First-principles data

| Crystal | Symmetry | Case | Functional | Remark | Ionization potential [eV] |
|---|---|---|---|---|---|
| Ba2CaAg2S4 (010) surface | C2/m | slab thickness = 6.1 Å | HSE | - | 3.55 |
| K2Pb2Ge2O7 | P-3 | (10-10) surface, 15.0 Å film | HSE | - | 5.60 |
| NbSe2I2 | - | neutral missing Se atom (v_Se) (site 1 of 2) in a sheet, 30-atom simulation cell | SCAN+rVV10 | doubtful | 5.45 |
| In3AlN2As2 (010) surface | Cm | slab thickness = 3.6 Å | r²SCAN | - | 5.50 |
| Ga5PAs3Sb (010) surface | Imm2 | slab thickness = 4.0 Å | HSE | - | 5.21 |
| ScVO3 (11-20) surface | R-3 | slab thickness = 10.3 Å | HISS | doubtful: this k-mesh is coarse for a metal | 4.61 |
| ZnTiO3 | Cmc21 | (010) surface, 13.7 Å film | HSE | - | 7.07 |
| AlNbO4 | C2/c | (010) surface, 5.0 Å film | r²SCAN | - | 7.08 |